crystal	symmetry	system	method	bond distance r_W–C (bond with the largest elongation, ε_tensile = 0%) [angstrom]	bond distance r_W–C (bond with the largest elongation, ε_tensile = 1%) [angstrom]	bond distance r_W–C (bond with the largest elongation, ε_tensile = 2.5%) [angstrom]	bond distance r_W–C (bond with the largest elongation, ε_tensile = 5%) [angstrom]	bond distance r_W–C (bond with the largest elongation, ε_tensile = 7.5%) [angstrom]	bond distance r_W–C (bond with the largest elongation, ε_tensile = 10%) [angstrom]
tungsten carbide (WC)	P-6m2	WC-type structure, in tension along [10-10], other stresses relaxed	r2SCAN meta-GGA	2.199	2.208	2.222	2.248	2.278	2.310